First-principles data

KLiS (P4/nmm)
functional: a photodiode's simulation (drift-diffusion, with HSE06's gap and carriers and r2SCAN+rVV10's spectrum)
remark: for evenly absorbed light, since the calculation absorbs none
PD bandwidth: 1.475 GHz
photocurrent density at saturation: 334.4 A/cm²

Cu2HgSiTe3Se (Cm), (010) surface
functional: r2SCAN+rVV10
surface formation energy: 0.59 J m⁻²

Ba12Ir2Au5 (C2/m)
functional: r2SCAN, with independent particles
film extinction coefficient at 365 nm: 1.42
thin-film refractive index (n) at λ = 365 nm: 1.61

HfVB4 (P6/mmm)
functional: Eliashberg theory (on r2SCAN's linear response, with PBEsol's spin-orbit correction)
electron–phonon coupling constant times mean square phonon energy (r2SCAN, including any spin–orbit correction): 974 meV²
ω_log (r2SCAN, with any SOC correction): 39.8 meV

LiGaSn2Se6 (Cc)
functional: HSEsol
net magnetization: 0.00 μB per atom

Ca4ZnSe5 (R3m)
functional: HSEsol
net magnetization: 0.00 μB per atom

Ba2InO3I (P4/nmm)
functional: derived from AMSET without the carriers' screening of phonons (r2SCAN's bands fitted to HSE06's, with spin-orbit coupling), and from the phonons' Boltzmann equation (r2SCAN+rVV10)
peak p-type ZT at 600 K with the lattice thermal conductivity scaled from 300 K: 0.041

V7Mo (R-3m)
functional: r2SCAN
mass density: 6.89 g cm⁻³
formation energy ΔE_cp relative to the most competing phases: 16 meV atom⁻¹
energy of cohesion: 4.83 eV atom⁻¹
D(E_F): 1.27 per eV per atom

Ti5ZnGa3 (P63/mcm)
functional: G0W0 from r2SCAN
hot-electron lifetime at 2 eV (G0W0): 3.7 fs
λ_IMFP of electrons at an energy of 2 eV (G0W0): 0.4 nm
λ_IMFP of electrons at an energy of 5 eV (G0W0): 0.3 nm
G0W0 quasiparticle lifetime of holes 2 eV below the Fermi level: 3.3 fs
hole λ_inel (2 eV, G₀W₀): 0.9 nm

RbAgPS3 (C2/m), temperature: 300
functional: Boltzmann equation in PET-MAD, on a structure that the potential relaxed and DFT didn't
average lattice thermal conductivity at 300 K from the Boltzmann transport equation with a machine-learned potential: 0.639 W/m-K
maximum directional lattice thermal conductivity κ_lat at T = 300 K (BTE with MLIP force constants): 1.04 W/m-K
lattice thermal conductivity along the least conductive direction at 300 K (BTE, machine-learned potential): 0.35 W/m-K
MLIP-based Boltzmann-transport lattice thermal conductivity anisotropy (highest/lowest direction) at 300 K: 2.99
isotopically pure mean κ_L at 300 K (MLIP, BTE): 0.64 W/m-K
avg. phonon linewidth/frequency (300 K, BTE, ML potential): 4.68 %

Sc4ZnAl3 (10-10) (R-3m)
functional: r2SCAN
surface formation energy: 1.52 J m⁻²

Sc2Ni2Ge3 (Cmcm)
functional: r2SCAN
mass density: 6.42 g cm⁻³
formation energy ΔE_cp relative to the most competing phases: 16 meV atom⁻¹
energy of cohesion: 4.85 eV atom⁻¹
D(E_F): 0.44 per eV per atom